Calculated properties

| crystal | symmetry | functional | result |
|---|---|---|---|
| trigonal Rb2CrAgH6 (rubidium chromium silver hydride) | P-3m1, trigonal | r2SCAN | hole mass (in the ab plane) 4.2 m_e; hole mass (along c) 1.4 m_e |
| Ca2CrNbO6 | I4/m | r2SCAN+U | hole mass (in the ab plane) 3.3 m_e |
| maricite NaMnPO4 | Pnma | r2SCAN+U | hole mass (along a) 2.8 m_e; hole mass (along b) 7.8 m_e; hole mass (along c) 11 m_e |
| monoclinic CCoLiO7P | P21, monoclinic | r2SCAN+U | hole mass (along b) 2.1 m_e; hole mass (along a) 14 m_e |
| orthorhombic Ba2TiSe4 (barium titanium selenide) | Pnma, orthorhombic | r2SCAN+rVV10 | hole mass (along b) 0.42 m_e; hole mass (along a) 1.9 m_e; hole mass (along c) 2.2 m_e |
| monoclinic LiPb2YSe4 (lithium lead yttrium selenide) | P2/m, monoclinic | r2SCAN+rVV10 | hole mass (at 3° from c) 0.26 m_e; hole mass (at 3° from the normal to the bc plane) 0.31 m_e; hole mass (along b) 0.43 m_e |
| C16H15N3O4 | P-1 | r2SCAN+rVV10 | hole mass (at 27° from [1−1−1]) 12 m_e; hole mass (at 19° from [110]) 13 m_e; hole mass (at 16° from [101]) 41 m_e |
| tetragonal Fr3Pb2F7 (francium lead fluoride) | I4/mmm, tetragonal | r2SCAN | hole mass (in the ab plane) 0.42 m_e |
| orthorhombic ordered Mg0.5Cd0.5S | Pna21, orthorhombic | r2SCAN | hole mass (along c) 1.6 m_e; hole mass (along a) 1.9 m_e; hole mass (along b) 2.0 m_e |
| tetragonal Tl3PdF6 (thallium palladium fluoride) | I4/m, tetragonal | r2SCAN | hole mass (in the ab plane) 2.2 m_e; hole mass (along c) 0.49 m_e |
| C14H18I2N2P2 | P21 | r2SCAN+rVV10 | hole mass (along b) 1.4 m_e; hole mass (along a) 2.1 m_e |
| rhombohedral ScVO3 (scandium vanadium oxide) | R-3, rhombohedral | r2SCAN+U | hole mass (in the ab plane) 6.4 m_e; hole mass (along c) 7.1 m_e |
| C13H11N3O2Os | P-1 | r2SCAN+rVV10 | hole mass (at 23° from [111]) 8.7 m_e; hole mass (at 14° from [1−10]) 12 m_e; hole mass (at 18° from [10−1]) 26 m_e |
| monoclinic Ba3HO8PSi | C2, monoclinic | r2SCAN | hole mass (along b) 2.1 m_e; hole mass (along c) 3.5 m_e |
| tetragonal ordered Cs2Te0.5Se0.5 | P4/mmm, tetragonal | r2SCAN+rVV10 | hole mass (in the ab plane) 2.3 m_e; hole mass (along c) 3.9 m_e |
| monoclinic NaLiIn2I4 (sodium lithium indium iodide) | P2/m, monoclinic | r2SCAN+rVV10 | hole mass (normal to the ab plane) 0.26 m_e; hole mass (along b) 1.1 m_e; hole mass (along a) 1.1 m_e |
| orthorhombic H12Li4N6Zn | C2221, orthorhombic | r2SCAN | hole mass (along b) 1.3 m_e; hole mass (along c) 5.2 m_e; hole mass (along a) 8.9 m_e |
| monoclinic C10H14 | P21/c, monoclinic | r2SCAN+rVV10 | hole mass (along c) 1.6 m_e; hole mass (along b) 2.8 m_e; hole mass (normal to the bc plane) 8.8 m_e |
| tetragonal C16H16BLiO20 | I-4, tetragonal | r2SCAN+rVV10 | hole mass (along c) 32 m_e |
| TlMnVF6 | C2 | r2SCAN+U | hole mass (along [10−1]) 8.6 m_e; hole mass (along b) 15 m_e |
| monoclinic YCrW2O8 (yttrium chromium tungsten oxide) | P2/c, monoclinic | r2SCAN+U | hole mass (at 28° from [101]) 1.4 m_e; hole mass (along b) 6.9 m_e; hole mass (at 13° from [10−1]) 8.7 m_e |
| orthorhombic S2Sc2Se | Immm, orthorhombic | r2SCAN | hole mass (along a) 0.29 m_e; hole mass (along c) 0.53 m_e; hole mass (along b) 0.90 m_e |
| tetragonal BaCuPS4 | I-4, tetragonal | r2SCAN+rVV10 | hole mass (in the ab plane) 6.3 m_e; hole mass (along c) 4.3 m_e |
| rhombohedral Y7FeCl12 (yttrium iron chloride) | R-3, rhombohedral | r2SCAN+rVV10 | hole mass (in the ab plane) 1.6 m_e; hole mass (along c) 4.7 m_e |
| monoclinic MnO8P2V | P21/m, monoclinic | r2SCAN+U | hole mass (at 9° from [101]) 1.3 m_e; hole mass (along b) 3.2 m_e; hole mass (at 29° from [10−1]) 9.8 m_e |
| orthorhombic Mg2WO5 (magnesium tungsten oxide) | Cmcm, orthorhombic | r2SCAN | hole mass (along b) 1.4 m_e; hole mass (along c) 1.6 m_e; hole mass (along a) 6.3 m_e |
| tetragonal CdAu2I4 (cadmium gold iodide) | I-4, tetragonal | r2SCAN+rVV10 | hole mass (in the ab plane) 1.1 m_e; hole mass (along c) 0.93 m_e |
| SrCdCl4 | I41/a | r2SCAN+rVV10 | hole mass (in the ab plane) 4.4 m_e; hole mass (along c) 13 m_e |
| monoclinic AgCsO8Se2 | C2/m, monoclinic | r2SCAN | hole mass (along b) 1.3 m_e; hole mass (at 19° from the normal to the bc plane) 5.9 m_e |
| tetragonal K2Eu2BiSb (potassium europium bismuth antimonide) | P4mm, tetragonal | r2SCAN+rVV10 | hole mass (in the ab plane) 36 m_e |
| Na3LiPt2O6 | C2/m | r2SCAN | hole mass (along a) 1.7 m_e; hole mass (along b) 1.8 m_e; hole mass (normal to the ab plane) 6.9 m_e |
| monoclinic SrSn2S3 (strontium tin sulfide) | P21/c, monoclinic | r2SCAN+rVV10 | hole mass (along b) 0.25 m_e; hole mass (at 18° from [101]) 0.30 m_e; hole mass (along [10−1]) 0.42 m_e |